Computed values

When an O atom (neighbours Ga at 1.85 Å (which has 3 O), Ga at 1.85 Å (4 O), In at 2.24 Å (6 O); 2.82 Å from the defect) at interstitial H (charge -1; as H on metal; nearest metals Ga at 1.6 Å, In at 2.0 Å, In at 3.1 Å, In at 3.3 Å and In at 3.4 Å) in amorphous phase of In-Ga-Zn-O with 4:1:1 cation stoichiometry is calculated with r2SCAN (remark: not checked against measurements; a learned potential made the glass; usually not the lowest form at this charge; includes a lasting rearrangement of the glass; without the cell's charged background, about 0.2 eV higher per unit of positive charge; with the core hole its sign may differ), the initial-state chemical shift of the O 1s binding energy from its mean in the defect-free film is 0.49 eV and the initial-state O 1s core-level binding energy shift relative to the same atom in the defect-free structure is 0.24 eV. When rutile TiO2 codoped with 1 Y_Ti and 1 Sb_Ti per 16 f.u. (lowest arrangement found, stress-free, space group Cm) is calculated with r2SCAN+rVV10 (remark: not checked against measurements; the rutile cell can't hold a distortion that may lower it), the fractional contribution of oxygen to the valence band edge is 0.98, the normalized projection of the CBM onto Ti atoms is 0.88 and the normalized projection of the CBM onto O atoms is 0.07. We ran r2SCAN+rVV10 on the reaction Si-C + HCl → Si-Cl + H-C of one molecule with one Si-C bond in hydrogenated a-SiC containing 42 atom % H (Si40C44H60 supercell) (at one 1.92 Å bond picked as typical, with the attacked Si bonded to 4 C, and the leaving C to 2 H and 2 Si at angles of 103°, 109° and 120° to the bond, with the molecule beside it, before it reacts) (remark: the glass is a bond-switching model) and found that its Bader atomic charge Q of the attacked silicon centre is 2.64 e, its Bader effective charge of the departing C atom is -1.40 e, its Bader effective charge of the Cl atom originating from the molecule is -0.36 e and its AIM charge on the hydrogen atom being transferred is 0.28 e. We ran PBEsol on r2SCAN geometries on In diffusing by the vacancy mechanism in AlNTi2 in P6_3/mmc (on Al's site, paired with a vacancy of Al) (remark: the same calculation in r2SCAN missed its lab check) and found that its activation energy for diffusion with a frozen-in vacancy concentration is 0.61 eV. We ran rev-vdW-DF2 on Lu substitutional at the Mo site of freestanding single-layer 2H-MoS2 (remark: not checked against measurements) and found that its E_f(q = 0), μ_Lu = μ(hcp Lu), μ_Mo = μ(bcc Mo) is 0.97 eV. When an O atom (bonded to 3 Ga; 3.50 Å from the defect) at interstitial H (charge -1; as a hydroxyl; nearest metals Ga at 2.4 Å, Ga at 2.5 Å, Ga at 2.6 Å, Ga at 2.8 Å and Zn at 3.0 Å) in gallium zinc oxide (amorphous, 2 Ga per 1 Zn) is calculated with HSE06 on r2SCAN geometries (remark: such values missed their lab check; a learned potential made the glass; metals trap two of the electrons; includes a lasting rearrangement of the glass), the NQCC C_Q for ¹⁷O is 5.37 MHz. We ran ωB97M-V/C-PCM//B3LYP-D4 on Si–H cleavage through NH3-assisted water attack on SiH3-H in aqueous solution (3 further explicit waters, etchant at 1 mol/L, an alternative to the lowest path found, associative path) (remark: this method missed its lab check) and found that its ΔG‡(25 °C, largest rise from reactants or any earlier minimum) is 95.5 kJ mol⁻¹. We ran transition-state theory with Eckart tunneling on ωB97M-V//ωB97X-D3(BJ) on the gas-phase protolysis WHCp2Cl + HCl → WCp2Cl2 + H2 (remark: this method missed its lab check on rates) and found that its log10 of the high-pressure-limit rate constant (cm³ molecule⁻¹ s⁻¹) at 100 °C is -32.4, its log10 of the high-pressure-limit rate constant (cm³ molecule⁻¹ s⁻¹) at 200 °C is -28.2, its log10 of the high-pressure-limit rate constant (cm³ molecule⁻¹ s⁻¹) at 300 °C is -25.5 and its log10 of the high-pressure-limit rate constant (cm³ molecule⁻¹ s⁻¹) at 400 °C is -23.5. When the reaction OH(surface) + HBr(g) → Br(surface) + H2O(g) on β-Si3N4(0001) with surface densities of 6.0 nm⁻² OH and 6.0 nm⁻² NH, following replacement of 2.0 nm⁻² OH with Br (1.50 nm² cell) is calculated with HSE06//r2SCAN+rVV10 (remark: not checked against measurements; the starting surface has a lower form), the average reaction energy from zero to this coverage is 0.36 eV and the ΔEr averaged over the coverage interval starting at 0.7 nm⁻² and ending at this coverage is 0.33 eV. When the W_{Hf}–C_{O} center in monoclinic hafnium dioxide in P2_1/c (charge 0, on the O site with 3 Hf at 2.04 to 2.14 Å, atom: C with 1 W at 1.77 Å and 2 Hf at 2.20 to 2.26 Å, part of the defect) is calculated with r2SCAN ΔSCF (remark: such values missed their lab check), the C 1s XPS chemical shift vs. interstitial C (q = +4) is -10.34 eV, the C 1s initial-state CLS vs. C_i (q = +4) is -8.97 eV and the C 1s XPS shift due to final-state effects (referenced to interstitial carbon in the +4 charge state) is -1.37 eV. We ran RPBE on hydrogen diffusion along the (001) Σ5 twist boundary in fcc Ir (remark: the same calculation in r2SCAN missed its lab check) and found that its energy change on segregation from the lowest-energy site in bulk Ir (negative if energetically favourable) is -0.63 eV. We ran harmonic transition-state theory on optB88-vdW//rev-vdW-DF2 on the reaction MoCp2Cl2* → MoCp2Cl* + Cl* on Mo(110) precovered with 11.4 H per nm² (1.75 nm² cell) (remark: the same calculation in rev-vdW-DF2 missed its lab check on clean surfaces' barriers; an adsorbed state may be short-lived; may be too fast, as any rise to the separated fragments isn't counted) and found that its log10 of the forward rate coefficient in s⁻¹ at 200 °C is 12.5, its log10 of the forward rate coefficient in s⁻¹ at 300 °C is 12.5 and its log10 of the forward rate coefficient in s⁻¹ at 400 °C is 12.6.